{"compound": "AgLaCa₂F₈(212) surface", "space_group": "P4/mmm, #123", "method": "DFT (r2SCAN)", "specific surface energy [J m⁻²]": 0.6}